Q: What does DFT-r2SCAN give for the (101) facet of Ta5GaSn2 in No. 140?
A: The work function is 4.37 eV.

Task: estimate the DFT-PBEsol result for Nd3Cu4Ge4 in No. 71 (remark: 4f moments left out).
Answer: net magnetic moment 0.00 μB/atom